The model's 4 Si atoms bonded to two O and two Si in the Si in a stack of Si4O5N2/Si(001) interface was studied in PBEsol on HSE06 geometries (remark: atoms' shifts narrowly missed their lab check; one small model of the interface; the frozen core made Si's shifts 12% too large in test molecules), where its site-averaged Si 2p XPS binding energy shift from the mean peak position inside the Si (initial-state approximation) equals 1.16 eV, its minimum Si 2p binding energy shift without final-state screening, measured from the average line inside the silicon equals 0.82 eV and its upper end of the range of initial-state Si 2p BE shifts from the mean line inside the Si equals 1.40 eV.

Within PBEsol on HSE06 geometries, the model's 2 Si atoms bonded to two Si, one Ge and one H in the Si0.75Ge0.25 in a stack of nitrided SiO2 on Si0.75Ge0.25(110) strained to Si (remark: atoms' shifts narrowly missed their lab check; one small model of the interface; the frozen core made Si's shifts 12% too large in test molecules) is found to have a site-averaged Si 2p XPS binding energy shift from the mean peak position inside the Si0.75Ge0.25 (initial-state approximation) of -0.32 eV, a min ΔEB(Si 2p, initial state) relative to the Si0.75Ge0.25 interior mean of -0.38 eV and a highest initial-state Si 2p core-level shift with respect to the mean in the Si0.75Ge0.25 interior of -0.27 eV.

The model's 10 Si atoms bonded to two O and two Si in the Si in a stack of aluminum-doped HfO2/SiO2 on (001) silicon was studied in PBEsol on HSE06 geometries (remark: atoms' shifts narrowly missed their lab check; one small model of the interface; the frozen core made Si's shifts 12% too large in test molecules), where its site-averaged Si 2p XPS binding energy shift from the mean peak position inside the Si (initial-state approximation) equals 0.89 eV, its minimum Si 2p binding energy shift without final-state screening, measured from the average line inside the silicon equals 0.70 eV and its upper end of the range of initial-state Si 2p BE shifts from the mean line inside the Si equals 1.31 eV.